With WC, we obtain for the (11-20) surface of barium scandium tantalum sulfide Ba2ScTaS6 (R-3) (t_film = 14.1 Å) an electron affinity of 4.96 eV.
Calculations on the (100) surface of ordered Ga0.6Al0.4Sb (Imm2) (t_film = 4.3 Å) with GGA-PBEsol yield an electron affinity of 3.85 eV.
Calculations on the (100) surface of tin zinc oxide Sn2ZnO3 (C2/m) (t_film = 8.9 Å) with r²SCAN yield an electron affinity of 2.90 eV.
With optB88-vdW, we obtain for the (010) surface of HfO2 (P21212) (10.3 Å film) an electron affinity of 1.63 eV. Measurements on HfO2 (phase not stated) find an electron affinity of 2.5 eV.
With PBE+D3, we obtain for a two-dimensional structure of β-gallium(II) sulfide (2 ML) an electron affinity of 3.78 eV.
Calculations on the (001) surface of cubic sodium selenoantimonate (t_film = 7.4 Å) with revPBE+D3(BJ) yield an electron affinity of 4.40 eV.
Calculations on the (100) surface of orthorhombic ZnGeN2 (Pna21) (5.5 Å film) with PBE+D3 yield an electron affinity of 3.83 eV.
Calculations on the (11-20) surface of Si2CGe (R3m) (3.6 Å film) with PBE+D3 yield an electron affinity of 4.13 eV.
With AM05, we obtain for a two-dimensional structure of CdTiBr3Cl3 an electron affinity of 5.49 eV.
Calculations on the (001) surface of B1 silver chloride (t_film = 14.0 Å) with HSE06@PBE yield an electron affinity of 4.20 eV. As measured, AgCl (Fm-3m) has an electron affinity of 3 eV.
Calculations on a two-dimensional structure of PtAsBr (P3m1) (3 ML) with PBE+D3(BJ) (remark: doubtful: the smearing may have much effect on the result) yield an electron affinity of 5.27 eV.
With GGA-PBE, we obtain for the (11-20) surface of CdBeSeTe (P3m1) (t_film = 12.5 Å) an electron affinity of 3.91 eV.
With PW91, we obtain for a slab cut parallel to the (100) plane of ordered Zr0.5Ti0.5O2 (t ≈ 10 Å, outermost O atoms replaced with Se) an electron affinity of 4.80 eV.
With PBE+D3(BJ), we obtain for the (11-20) surface of ordered HgS0.5Se0.5 (P3m1) (t_film = 8.5 Å) an electron affinity of 4.57 eV.
With PBE+D3, we obtain for a two-dimensional structure of BiSbSe3 (R3m) (2 ML) (remark: doubtful) an electron affinity of 5.04 eV.
Calculations on a sheet of GeSb2Te4 (R3m) (1 layer) with optB88-vdW (remark: doubtful) yield an electron affinity of 4.46 eV.
Calculations on the (001) surface of CaWO4 (calcium tungstate) (I41/a) (t_film = 5.8 Å) with GGA-PBE yield an electron affinity of 3.26 eV.
Calculations on the (11-20) surface of CuPt-ordered In0.5Ga0.5As (R3m) (t_film = 10.4 Å) with r²SCAN yield an electron affinity of 4.02 eV.
Calculations on the (010) surface of Au2O3 (gold(III) oxide) (Fdd2) (t_film = 6.4 Å) with GGA-PBEsol yield an electron affinity of 6.42 eV.
Calculations on a two-dimensional structure of tin zinc selenide SnZnSe2 (R3m) (layer number N = 1) with HSE03 (remark: doubtful) yield an electron affinity of 4.94 eV.
Calculations on the (11-20) surface of LiVOS (R3m) (t_film = 8.9 Å) with GGA-PBEsol (remark: doubtful: the cells may differ in a second way, such as a distortion that only some of them made, so their differences needn't come from the stated change) yield an electron affinity of 3.62 eV.
Calculations on the (11-20) surface of wurtzite aluminum phosphide (t_film = 9.6 Å) with HSE06@PBE yield an electron affinity of 3.65 eV.
With r2SCAN+D3(BJ), we obtain for the (100) surface of alpha-cadmium sulfate (Pmn21) (t_film = 9.8 Å) an electron affinity of 4.33 eV.
With GGA-PBE, we obtain for the (11-20) surface of wurtzite SnC (P63mc) (7.1 Å film, hydrogen-capped) an electron affinity of 2.18 eV.
With GGA-PBEsol, we obtain for a neutral S monovacancy (site 1 of 2) in a sheet of Ga4TeSeS2 (32-site supercell) (remark: doubtful) an electron affinity of 4.72 eV.
Calculations on a sheet of Ge2SSe (Pm) (2 layers) with HSE06@PBE (remark: doubtful) yield an electron affinity of 3.33 eV.
Calculations on a sheet of 4H-SnS2 (P63mc) (5 layers) with PBE+D3 (remark: doubtful) yield an electron affinity of 5.36 eV. Experimentally, SnS2 (P-3m1) has an electron affinity of 4.2 eV.
With rev-vdW-DF2, we obtain for a sheet of NiSO (R3m) (1 layer) (remark: doubtful) an electron affinity of 5.41 eV.
Calculations on a sheet of GaSe with GGA-PBEsol yield an electron affinity of 3.78 eV.
Calculations on the (110) surface of CaV2O6 (calcium metavanadate) (C2/m) (t_film = 3.5 Å) with GGA-PBEsol yield an electron affinity of 4.47 eV.
With HSE06@PBE, we obtain for the (100) surface of CsAuBr3 perovskite (I4/mmm) (t_film = 15.9 Å) an electron affinity of 5.04 eV.
With GGA-PBE, we obtain for the (11-20) surface of ordered Ge0.75Si0.25 (P3m1) (H-passivated thin film, t = 11.8 Å) an electron affinity of 3.55 eV.